| crystal | space group | case | method | remark | result |
|---|---|---|---|---|---|
| dehydrated a-SiO2 surface carrying free OH groups (1.4 per nm²) alongside strained, exposed Si atoms | - | surface O atom (bonded to 2 Si, and to Mg of the adsorbate; 0.5 Å below the adsorbate-free surface's top heavy atom) beside intact adsorbed MgCp2, adsorbed at an areal density of 0.69/nm² | HSE06 ΔSCF on r²SCAN+rVV10 geometries | its lab check passed, but had no case like this; one small patch, and a learned potential made the glass; the surface is metastable, as it has a lower form; partly dissociated, with a bond stretched by over 18%; at best metastable, as a reacted form is lower | EB(O 1s) (adsorbate-free surface E_vac = 0, calibrated to one experimental line) 537.27 eV; O 1s core-level shift with respect to the substrate line -0.89 eV |
| amorphous In-Ga-Zn-O (In:Ga:Zn = 1:3:6) | - | Zn atom (bonded to 4 O; 3.97 Å from the defect) at interstitial H (charge -1; as a hydroxyl; nearest metals Zn at 2.6 Å, Zn at 2.7 Å, Zn at 2.9 Å, Ga at 3.0 Å and In at 3.2 Å) | r²SCAN | such values missed their lab check; a learned potential made the glass; it may ionize in a larger cell; metals trap two of the electrons, and in HSE06 such forms are almost never as stable as charge +1 | ⁶⁷Zn NQCC (C_Q) 27.2 MHz; ηQ 0.75 |
| amorphous In-Ga oxide (In:Ga = 1:2) | - | O atom (bonded to 3 Ga; 3.33 Å from the defect) at an O vacancy (charge +2; the missing O was bonded to 1 In and 2 Ga; nearest metals Ga at 2.0 Å, Ga at 2.1 Å, In at 2.2 Å, Ga at 3.3 Å and Ga at 3.5 Å) | r²SCAN | such values missed their lab check; a learned potential made the glass | nuclear quadrupole coupling constant C_Q of ¹⁷O 6.02 MHz; ηQ 0.29 |
| isolated HCl molecule on unsupported graphene with a V6 pore (one hexagon removed) terminated by 6 H atoms, one per edge atom | - | at the TS for diffusion through the layer | r²SCAN+rVV10 | - | mean in-plane displacement of the closest H atoms away from the guest (opening widening) 0.15 Å; mean in-plane displacement of the closest C atoms away from the guest (opening widening) 0.07 Å |
| the reaction SiH3CH3* → SiH2CH3* + H* on Si-terminated PtSi(011) (axes b < a < c) precovered with 15.8 Si per nm² | - | 1.58 nm² cell | harmonic transition-state theory on rev-vdW-DF2 | this method missed its lab check on clean surfaces' barriers; the surface itself rearranges; the layer rearranges into a lower form than its reference; an adsorbed state may be short-lived; the search may have missed a lower arrangement of the layer | log10 kb (s⁻¹ per site, unit coverages) at 300 °C -4.2 |
| isolated Zn adatom on H-terminated Ge(100)-(2×1) (one H per dimer atom) | - | - | transition-state theory on rev-vdW-DF2 with r²SCAN+rVV10's prefactor | the same calculation in r2SCAN+rVV10 missed its lab check on barriers | per-path rate constant for hopping in the lowest-barrier direction at 25 °C 1.2e+11 s⁻¹ |
| fluorinated w-ZnO(10-10), 11.9 F nm⁻² | - | surface Zn atom (bonded to 2 O and F, and to F of the adsorbate; 2.6 Å below the adsorbate-free surface's top heavy atom) beside reacted MoF6 (split into F5MoO (with O from the slab, on Zn) and F (on Zn)), adsorbed at an areal density of 0.75/nm² | r²SCAN ΔSCF on r²SCAN+rVV10 geometries | its lab check passed, but had no case like this; the surface is metastable, as it has a lower form; other products may be lower | Zn 2p3/2 core-level shift with respect to the substrate line 0.63 eV; Zn 2p3/2 BE shift from the substrate line (initial-state part only) 0.15 eV; Zn 2p3/2 core-level shift from the substrate line (final-state part only) 0.48 eV |
| the reaction Rh(CH2CHCHCH2)(Cp)* → Rh(CH2CHCCH2)(Cp)* + H* on Rh(211) precovered with 7.9 O per nm² | - | 1.78 nm² cell | RPBE//rev-vdW-DF2 | the surface itself rearranges; the layer rearranges into a higher form than its reference, and a lower one may exist | apparent activation barrier, referenced to the gas-phase reactant 1.43 eV; ΔEa,app (covered − clean), with gas-phase reference states 1.51 eV |
| amorphous Al3O3N network | - | reaction Al-O + H2 → Al-H + H-O of one molecule with one Al-O bond, at one 1.78 Å bond picked for a low product, with the attacked Al bonded to 4 O and 1 N, and the leaving O to 3 Al at angles of 131° and 134° to the bond | PBE0-D3(BJ) on r²SCAN+rVV10 geometries | the same calculation in r2SCAN+rVV10 missed its lab check on reaction energies; a learned potential made the glass; other bonds change too; the search is unsure in glasses with a metal; the attacked bond doesn't fully break | energy of reaction from the separated gas molecule and glass, negative when energetically favored 0.08 eV |
| self-trapped holes (a peroxide at charge +2) in amorphous In-Zn oxide (In:Zn = 5:1) | - | - | DD-PBE0 | a learned potential made the glass; not checked against measurements, and a related check on crystals missed | standard deviation among valence-band-edge sites of the +2/0 charge-state transition level 0.26 eV; standard deviation of the (+2/0) charge transition level above the VBM, across sites at the top of the valence band 0.28 eV |
| amorphous In-Ga-Zn oxide (In:Ga:Zn = 2:3:1) | - | Ga atom (bonded to 4 O; 3.28 Å from the defect) at interstitial H (charge +1; as a hydroxyl; nearest metals Ga at 2.5 Å, In at 2.6 Å, Zn at 2.7 Å, In at 2.8 Å and Ga at 2.8 Å) | HSE06 on r²SCAN geometries | such values missed their lab check; a learned potential made the glass | C_Q (e²qQ/h) of ⁷¹Ga -16.2 MHz |
| Ru(Me-amd)(CO)2 adsorbed on Ru(10-15) precovered with 23.6 B per nm² | - | 1.69 nm² cell, Me-amd: N,N'-dimethylacetamidinate | rev-vdW-DF2 | the search may have missed a lower arrangement of the layer | net charge of the adsorbed species by Bader analysis -1.53 e; adsorption-induced work function change -0.70 eV; upper end of the adsorbate's harmonic vibrational spectrum 3036 cm⁻¹ |
| triclinic ordered GeSe0.75S0.25 | P-1, #2 | Bi_Se center, chemically ordered alloy, 2i site, 3 Ge neighbors, mean bond length 2.57 Å | r²SCAN+rVV10 | - | dNN(Bi–Ge) at q = -1 2.76 Å; magnitude of the Bi displacement from its lattice site for defect charge -1 0.18 Å |
| Y_Hf at the (-111) twin boundary in monoclinic HfO2 | - | charge -1, GB area of 1.32 nm² per solute atom | HSE06 | not checked against measurements; no finite-size charge correction; the two grains differ in potential | solute binding energy at the most stable site relative to a substitutional site in bulk HfO2, negative if bound -0.68 eV |
| Ge on Si's site near the interface of HfO2/SiO2 on Si(001) | - | 1.2 Å into the amorphous SiO2 from interface 2, the first interface of SiO2 with HfO2, at a site bonded to 4 O | HSE06 | one site in one model; includes a wider rearrangement of the stack; this method missed its lab check | 0/-2 CTL with respect to the VBM of Si 0.72 eV; (0/-2) charge transition level below the CBM of Si 0.41 eV; 0/-2 trap level above the valence band edge of amorphous SiO2 4.31 eV; E_CBM(a-SiO2) − ε(0/-2) 3.16 eV; 0/-2 trap level above the valence band edge of amorphous HfO2 3.92 eV; E_CBM(a-HfO2) − ε(0/-2) 1.64 eV |
| CH3CHC* → CH2CHC* + H* step on a η2-CuAl(001) slab with Al/Cu termination, Miller indices referred to axes b < c < a | - | - | optB88-vdW//rev-vdW-DF2 | the same calculation in rev-vdW-DF2 missed its lab check; the barrier may be too low, as DFT didn't follow the whole path | transition-state energy relative to the adsorbed reactant 1.12 eV |
| amorphous In-Ga-Zn-O (In:Ga:Zn = 2:1:3) | - | Zn atom (bonded to 5 O; 2.53 Å from the defect) at interstitial H (charge -1; as a hydroxyl; nearest metals In at 2.3 Å, In at 2.5 Å, Zn at 2.5 Å, Zn at 2.6 Å and Zn at 2.7 Å) | LAK on r²SCAN geometries | such values missed their lab check; a learned potential made the glass; metals trap two of the electrons, and in HSE06 such forms are almost never as stable as charge +1 | ⁶⁷Zn NQCC (C_Q) 12.6 MHz |
| Hf(OH)3-OHf(OH)3 cluster model of HfO2 at the first transition state of hafnium–oxygen bond scission by HF2⁻ in water | - | 4 further explicit waters, etchant at 1 mol/L, a path on which the metal first binds the new group; at this point: Hf-F forms | B3LYP-D4/C-PCM | - | Hf(central)–O(leaving) bond length 2.147 Å; imaginary-mode frequency νi (magnitude) 112 cm⁻¹; forming Hf–F bond distance 2.884 Å; angle θ between the incipient bond and the bond to the leaving group (LG) 72 degrees |
| clean InP(110) | - | etch step *In + *PH2 + HBr(g) → *In-Br + PH3(g) (HBr turning PH2 into PH3; once the site has reacted with 2 HBr), lateral cell area of 1.47 nm² | RPBE//r²SCAN+rVV10 | not checked against measurements; the reference surface relaxed to a lower form | E_ads of the reactant prior to reaction (more negative = stronger binding) 0.19 eV; reaction energy at infinite separation of both reactants and products -0.65 eV; final-state energy before desorption, relative to the separated reactants -1.14 eV |
| Al(111) (clean surface) | - | ordered monolayer of the amine C12H27N (R-NH2 → RNH2*, R = dodecyl) | BEEF-vdW on rev-vdW-DF2 geometries | this kind of calculation missed its lab check | molecular areal density of lowest energy per molecule (candidates 3.63, 4.15 and 4.84) 3.63 molecules/nm² |
| bare (111)-oriented Ag | - | band of the antisymmetric C-H stretch of CH3 bonded to N (4 modes per cell) at the reacting site after the step SiMe3(NMe2) → SiMe3* + NMe2*, lateral cell size 1.2 nm² | PBEsol | the product may have lower forms | average length of the bonds undergoing the stretching vibration 1.112 Å |
| reaction MoCl5* + SiH3* → MoCl4* + SiH3Cl* on Mo/Si-terminated tetragonal MoSi2(110) | - | - | rev-vdW-DF2 | - | Mo–Cl distance in the transition state, breaking bond 3.17 Å; Cl···Si distance in the TS geometry (bond making) 2.87 Å; magnitude of the imaginary frequency at the transition state in the rigid-slab approximation 85 cm⁻¹; Bader charge on the adsorbate in the transition state (net) -1.38 e; ZPE correction to the forward barrier 0.00 eV |
| ordered Hf0.5Zr0.5O2 | Pc, #7 | F_O center, 1Hf+2Zr-coordinated O site (mean 2.11 Å), net spin polarization 0 μB in the +1 charge state and 1 μB in the 0 charge state, +1 state taken in its metastable configuration | HSE06 | the host also self-traps holes; such values missed their lab check | PL FWHM (0 K, hole capture, initial charge 0) 0.56 eV |
| W | Im-3m, #229 | ordered alloy with gallium at a site fraction x = 1/16 on the tungsten sublattice, charge-neutral W15Ga cell with Pm-3m symmetry, uniaxial tensile loading along [100], all other stress components relaxed to zero | r²SCAN | - | ε_trans (⊥ load, ⊥ [010]) at ε_axial = +1% -0.3 %; ε_trans (⊥ load, ⊥ [010]) at ε_axial = +2.5% -0.7 %; ε_trans (⊥ load, ⊥ [010]) at ε_axial = +5% -1.4 %; ε_trans (⊥ load, ⊥ [010]) at ε_axial = +7.5% -2.2 %; ε_trans (⊥ load, ⊥ [010]) at ε_axial = +10% -3.0 %; ε_trans (⊥ load, ⊥ [010]) at ε_axial = +12.5% -3.9 % |
| clean GaAs(110) surface with an adsorbed Re_5 cluster | - | most stable three-dimensional or standing geometry | r²SCAN+rVV10 | - | minimum Re-Re interatomic distance in the cluster 2.29 Å; closest contact with a surface Ga atom 2.39 Å; Bader net charge on the supported cluster (positive = electron-deficient) 0.54 e; net spin magnetisation of the cluster by Hirshfeld partitioning 0.8 μ_B; E_adh (vs. isolated cluster at its as-adsorbed geometry, positive if bound) 11.78 eV |
| [NiCl(H2O)5]²⁺ + e⁻ ⇌ [NiCl(H2O)5]⁺ couple (aq) | - | - | ωB97M-V/SMD//B3LYP-D4 with 12 explicit outer waters | the method's mean absolute error on like measurements is 0.19 V | standard potential E° vs. SHE 2.71 V |
| reaction Ni(PF3)* → Ni* + PF3* on Ni-terminated δ-Ni2Si(100) (axes b < a < c) precovered with 8.6 SiCl per nm² | - | simulation cell of 1.05 nm² in the surface plane | harmonic transition-state theory on rev-vdW-DF2 | this method missed its lab check on clean surfaces' barriers; the layer rearranges into a lower form than its reference; the layer has a lower arrangement that the search missed; the layer rearranges into a higher form than its reference, and a lower one may exist | log10 kb (s⁻¹ per site, unit coverages) at 300 °C 5.7 |
| adsorbate-free Co (0001) facet | - | Si atom (in Cl3Si; bonded to 3 Cl, and to 3 Co of the surface) of the adsorbed product of the step SiCl4 → SiCl3* + Cl*, adsorbed at an areal density of 1.19/nm² | PBEsol ΔSCF on r²SCAN+rVV10 geometries | its lab check passed, but had no case like this; the product may have lower forms | BE(Si 2p3/2) relative to the Fermi edge with single-line experimental calibration 101.30 eV |
| OH/H-terminated AlN(10-10) (one OH on each surface Al, one H on each surface N) | - | band of the bend of NH bonded to three Al (the lower in wavenumber of 2 such; one mode per cell) at the reacting site before the step O-H* + HfCl4 → O-HfCl3* + HCl, lateral cell size 0.9 nm² | HSE06-D3(BJ) | - | harmonic wavenumber 952 cm⁻¹ |
| clean Nb(110) surface after uptake of 9.8 F atoms/nm² | - | removal of one surface atom as NbF3(g), lateral cell area of 0.92 nm² | RPBE//r²SCAN+rVV10 | not checked against measurements; an upper bound | removal energy of the most easily removed site found, with surface species providing any ligands 5.79 eV |
| Mg- and W-codoped o-HfO2 (Pca2₁), Mg at 6.25% and W at 6.25% of the cation sublattice | - | cell relaxed to zero stress, single Hf28Mg2W2O64 SQS, lowest-energy polarization inversion path found with no imposed uniformity, 32 f.u. | PBEsol | not checked against measurements | polarization switching barrier 46.8 meV per formula unit |
| amorphous In-Ga-Zn-O (In:Ga:Zn = 5:1:6) | - | O atom (bonded to 2 In and 2 Zn; 3.53 Å from the defect) at an O vacancy holding two H (charge +2; as one H on metal and a hydroxyl; the missing O was bonded to 4 Zn; nearest metals Zn at 1.9 Å, Zn at 1.9 Å, Zn at 2.0 Å, Zn at 2.0 Å and Ga at 3.6 Å) | LAK on r²SCAN geometries | such values missed their lab check; a learned potential made the glass | nuclear quadrupole coupling constant C_Q of ¹⁷O -1.69 MHz |